Calculated properties

crystal & space group & functional & result \\
\hline
trigonal Rb$_3$NaMn$_2$O$_8$ & P$\bar{3}$m1, #164 & r²SCAN+U & mean net atomic charge of Rb from Bader analysis 0.88 e; mean net atomic charge of Na from Bader analysis 0.90 e; mean net atomic charge of Mn from Bader analysis 2.01 e; mean net atomic charge of O from Bader analysis -0.94 e \\
Y3Mg3RhCuAu & P-6 & r2SCAN & mean net atomic charge of Y from Bader analysis 1.56 e; mean net atomic charge of Mg from Bader analysis 1.31 e; mean net atomic charge of Rh from Bader analysis -3.05 e; mean net atomic charge of Cu from Bader analysis -3.00 e; mean net atomic charge of Au from Bader analysis -2.55 e \\
tetragonal LaCu$_2$Al$_4$Si & P4/nmm, #129 & r2SCAN & mean net atomic charge of La from Bader analysis 1.41 e; mean net atomic charge of Cu from Bader analysis -2.43 e; mean net atomic charge of Al from Bader analysis 1.37 e; mean net atomic charge of Si from Bader analysis -2.04 e \\
orthorhombic Sr$_5$CaMg$_6$ & Immm, #71 & r2SCAN & mean net atomic charge of Sr from Bader analysis 1.13 e; mean net atomic charge of Ca from Bader analysis 1.20 e; mean net atomic charge of Mg from Bader analysis -1.15 e \\
rhombohedral Y$_3$TiNi$_8$ & R3m, #160 & r2SCAN & mean net atomic charge of Y from Bader analysis 1.49 e; mean net atomic charge of Ti from Bader analysis 1.26 e; mean net atomic charge of Ni from Bader analysis -0.72 e \\
triclinic Am$_4$Zr$_3$O$_{12}$ & P$\bar{1}$, #2 & r2SCAN & mean net atomic charge of Am from Bader analysis 2.08 e; mean net atomic charge of Zr from Bader analysis 2.64 e; mean net atomic charge of O from Bader analysis -1.35 e \\
ZnO & P42/mnm & r2SCAN & mean net atomic charge of Zn from Bader analysis 1.29 e; mean net atomic charge of O from Bader analysis -1.29 e \\
BaB5O7F3 & Cmc21 & r2SCAN & mean net atomic charge of Ba from Bader analysis 1.73 e; mean net atomic charge of B from Bader analysis 2.45 e; mean net atomic charge of O from Bader analysis -1.63 e; mean net atomic charge of F from Bader analysis -0.86 e \\